(10-14) CoCl2, reaction Co* + 2 Cl* + HCOOH(g) → Co vacancy + CoCl(HCOO)(g) + HCl(g) at a top Co atom (originally bonded to 5 Cl), A = 1.49 nm² per surface cell
functional: ωB97M-V//r²SCAN+rVV10
remark: r2SCAN+rVV10 missed its lab check on which materials etch
net reaction energy per atom removed: 3.28 eV

bulk ZrF4 [C2/c], etch reaction ZrF4(s) + 4 HI(g) → ZrI4(g) + 4 HF(g)
functional: rev-vdW-DF2//r²SCAN+rVV10
remark: only r2SCAN+rVV10 has a lab check's verdict
net reaction energy per atom removed: 3.21 eV

amorphous HfO2 with 6.7 F/nm², reaction Hf* + 4 F* + Sn(acac)2(g) → Hf vacancy + HfF3(acac)(g) + SnF(acac)(g) at a top Hf atom (originally bonded to 5 F and 1 O), A = 1.19 nm² per surface cell
functional: RPBE//r²SCAN+rVV10
remark: r2SCAN+rVV10 missed its lab check on which materials etch; one patch of a glass that a learned potential made; the surface is metastable, as it has a lower form
net reaction energy per atom removed: 1.00 eV

surface site with coordination number 5 on α-AlF3(01-12), reaction Al* + 3 F* + 2 SiI4(g) → Al vacancy + AlFI2(g) + 2 SiFI3(g) at a top Al atom (originally bonded to 5 F), A = 1.92 nm² per surface cell
functional: HSE06-D3(BJ)//r²SCAN+rVV10
remark: r2SCAN+rVV10 missed its lab check on which materials etch
net reaction energy per atom removed: 4.89 eV

fluorinated β-phase Ga2O3(010) with 11.6 F per square nanometre, reaction Ga* + 3 F* + H(Me2amd)(g) → Ga vacancy + GaF2(Me2amd)(g) + HF(g) (Me2amd = N,N'-dimethylacetamidinate) at a top Ga atom (originally bonded to 3 F and 2 O), A = 1.37 nm² per surface cell
functional: ωB97M-V//r²SCAN+rVV10
remark: r2SCAN+rVV10 missed its lab check on which materials etch; the surface is metastable, as it has a lower form
net reaction energy per atom removed: 4.18 eV

fluorinated wurtzite ZnO(10-10) with 11.9 F/nm², reaction Zn* + 2 F* + 2 CH3COOH(g) → Zn vacancy + Zn(CH3COO)2(g) + 2 HF(g) at a top Zn atom (originally bonded to 4 F and 1 O), A = 1.34 nm² per surface cell
functional: RPBE//r²SCAN+rVV10
remark: r2SCAN+rVV10 missed its lab check on which materials etch; the surface is metastable, as it has a lower form
net reaction energy per atom removed: 1.22 eV

amorphous Al2O3 with 7.2 F/nm², reaction Al* + 3 F* + 2 H2(g) → Al vacancy + AlH2F(g) + 2 HF(g) at a top Al atom (originally bonded to 2 O and 2 F), A = 1.11 nm² per surface cell
functional: HSE06-D3(BJ)//r²SCAN+rVV10
remark: r2SCAN+rVV10 missed its lab check on which materials etch; one patch of a glass that a learned potential made; the surface is metastable, as it has a lower form
net reaction energy per atom removed: 6.32 eV

ZrF4 bulk [C2/c], etch reaction ZrF4(s) + 4 NH3(g) → Zr(NH2)4(g) + 4 HF(g)
functional: RPBE//r²SCAN+rVV10
remark: only r2SCAN+rVV10 has a lab check's verdict
net reaction energy per atom removed: 5.66 eV

(0001) LaF3, reaction La* + 3 F* + C2H6(g) → La vacancy + LaF2(C2H5)(g) + HF(g) at a top La atom (originally bonded to 9 F), A = 1.33 nm² per surface cell
functional: rev-vdW-DF2//r²SCAN+rVV10
remark: r2SCAN+rVV10 missed its lab check on which materials etch
net reaction energy per atom removed: 8.07 eV

In2O3 bulk [Ia-3], etch reaction 1/2 In2O3(s) + 3 CH3SH(g) → In(SCH3)3(g) + 1.5 H2O(g)
functional: RPBE//r²SCAN+rVV10
remark: only r2SCAN+rVV10 has a lab check's verdict
net reaction energy per atom removed: -0.32 eV

amorphous AlOF, reaction Al* + 3 F* + 2 Hhfac(g) → Al vacancy + AlF(hfac)2(g) + 2 HF(g) at a top Al atom (originally bonded to 4 F and 2 O), in a rebuilt form of the surface, 1.39 nm² cell
functional: ωB97M-V//r²SCAN+rVV10
remark: r2SCAN+rVV10 missed its lab check on which materials etch; one site of one small amorphous model
net reaction energy per atom removed: 4.32 eV

amorphous HfF4, reaction Hf* + 4 F* + 2 PMe3(g) → Hf vacancy + HfF4(PMe3)2(g) at a top Hf atom (originally bonded to 6 F), 1.39 nm² cell
functional: RPBE//r²SCAN+rVV10
remark: not checked against measurements; one site of one small amorphous model
net reaction energy per atom removed: -0.05 eV

bulk CaF2 [Fm-3m], etch reaction CaF2(s) + Hacac(g) → CaF(acac)(g) + HF(g)
functional: HSE06-D3(BJ)//r²SCAN+rVV10
remark: only r2SCAN+rVV10 has a lab check's verdict
net reaction energy per atom removed: 3.90 eV

fluorinated bixbyite Y2O3(111), F areal density 3.1 × 10¹⁴ cm⁻², reaction Y* + 3 F* + Al(CH3)3(g) → Y vacancy + YF2(CH3)(g) + AlF(CH3)2(g) at a top Y atom (originally bonded to 3 O and 3 F), A = 1.94 nm² per surface cell
functional: RPBE//r²SCAN+rVV10
remark: r2SCAN+rVV10 missed its lab check on which materials etch
net reaction energy per atom removed: 6.69 eV

bulk LaCl3 [P63/m], etch reaction LaCl3(s) + Hacac(g) → LaCl2(acac)(g) + HCl(g)
functional: HSE06-D3(BJ)//r²SCAN+rVV10
remark: only r2SCAN+rVV10 has a lab check's verdict
net reaction energy per atom removed: 3.03 eV

(10-14) MgCl2, reaction Mg* + 2 Cl* + CH3CN(g) → Mg vacancy + MgCl2(CH3CN)(g) at a top Mg atom (originally bonded to 5 Cl), A = 1.56 nm² per surface cell
functional: ωB97M-V//r²SCAN+rVV10
remark: not checked against measurements
net reaction energy per atom removed: 2.31 eV

NiCl2 bulk [R-3m], etch reaction NiCl2(s) + 2 Hacac(g) → Ni(acac)2(g) + 2 HCl(g)
functional: ωB97M-V//r²SCAN+rVV10
remark: only r2SCAN+rVV10 has a lab check's verdict; another spin state is close in energy
net reaction energy per atom removed: 2.11 eV

(110) ZnF2, reaction Zn* + 2 F* + HNMe2(g) → Zn vacancy + ZnF(NMe2)(g) + HF(g) at a top Zn atom (originally bonded to 5 F), A = 1.65 nm² per surface cell
functional: rev-vdW-DF2//r²SCAN+rVV10
remark: r2SCAN+rVV10 missed its lab check on which materials etch
net reaction energy per atom removed: 3.61 eV

surface-fluorinated rutile-type SnO2(110) with an areal F density of 9.3 nm⁻², reaction Sn* + 4 F* + 2 Sn(acac)2(g) → Sn vacancy + SnF2(acac)2(g) + 2 SnF(acac)(g) at a top Sn atom (originally bonded to 5 O and 1 F), A = 1.29 nm² per surface cell
functional: ωB97M-V//r²SCAN+rVV10
remark: r2SCAN+rVV10 missed its lab check on which materials etch; sensitive to the slab's thickness
net reaction energy per atom removed: 4.62 eV

(01-12) InF3, reaction In* + 3 F* + Ga(NMe2)3(g) → In vacancy + InF2(NMe2)(g) + GaF(NMe2)2(g) at a top In atom (originally bonded to 6 F), A = 1.17 nm² per surface cell
functional: HSE06-D3(BJ)//r²SCAN+rVV10
remark: r2SCAN+rVV10 missed its lab check on which materials etch
net reaction energy per atom removed: 4.50 eV

ScF3 bulk [Pm-3m], etch reaction ScF3(s) + 2 PMe3(g) → ScF3(PMe3)2(g)
functional: ωB97M-V//r²SCAN+rVV10
remark: only r2SCAN+rVV10 has a lab check's verdict
net reaction energy per atom removed: 1.68 eV

amorphous HfOF2, reaction Hf* + 4 F* + 3 Al(CH3)3(g) → Hf vacancy + HfF(CH3)3(g) + 3 AlF(CH3)2(g) at a top Hf atom (originally bonded to 6 F), 1.39 nm² cell
functional: rev-vdW-DF2//r²SCAN+rVV10
remark: r2SCAN+rVV10 missed its lab check on which materials etch; one site of one small amorphous model
net reaction energy per atom removed: 3.00 eV

bare monoclinic ZrO2(-111), reaction Zr* + 4 Hacac(g) → Zr vacancy holding 4 H + Zr(acac)4(g) at a top Zr atom (originally bonded to 6 O), 1.33 nm² cell
functional: HSE06-D3(BJ)//r²SCAN+rVV10
remark: r2SCAN+rVV10 missed its lab check on which materials etch
net reaction energy per atom removed: -1.87 eV

(111) SrF2, reaction Sr* + 2 F* + pyridine(g) → Sr vacancy + SrF2(py)(g) (py = pyridine) at a top Sr atom (originally bonded to 7 F), A = 1.29 nm² per surface cell
functional: HSE06-D3(BJ)//r²SCAN+rVV10
remark: not checked against measurements
net reaction energy per atom removed: 5.69 eV

fluorinated anatase TiO2(101) at 10.3 F/nm², reaction Ti* + 4 F* + Al(CH3)3(g) → Ti vacancy + TiF3(CH3)(g) + AlF(CH3)2(g) at a top Ti atom (originally bonded to 4 O and 2 F), A = 1.16 nm² per surface cell
functional: ωB97M-V//r²SCAN+rVV10
remark: r2SCAN+rVV10 missed its lab check on which materials etch
net reaction energy per atom removed: 3.41 eV

(110) CuI, reaction Cu* + I* + pyridine(g) → Cu vacancy + CuI(py)(g) (py = pyridine) at a top Cu atom (originally bonded to 3 I), A = 1.52 nm² per surface cell
functional: rev-vdW-DF2//r²SCAN+rVV10
remark: not checked against measurements; includes a rearrangement of the surface; the vacancy's form may be peculiar to r2SCAN+rVV10
net reaction energy per atom removed: 1.24 eV